Calculated properties

Within HSE06, PtCd3Ag (space group Cm, No. 8) is found to have a N(E) within ~0.4 eV of E_F of 0.242 states/eV per atom and an energy of mixing ΔE_mix (reference states: PtAg4 and PtCd4, both in space group I4/m) of -62.34 meV/atom. Within HSE06, a P dopant on a Se site (PSe) in Mo2SSeTe2 (space group P1, No. 1) (1 in 6) is found to have a calculated largest spacing between adjacent energy levels near the Fermi level of 0.757 eV and a calculated energy separation between the highest filled and lowest empty states of 0.000 eV. Within LDA, a Zn dopant on an Ag site (ZnAg) in Ag2SeO4 (space group Fddd, No. 70) (1 in 8) (remark: doubtful: it includes the strain energy of another functional's geometry) is found to have a substitutional energy of -1.5 eV. La2Au4Ga3Si (space group P-4m2) was studied in r2SCAN, where its N(E) within ~0.4 eV of E_F equals 0.467 states/eV per atom.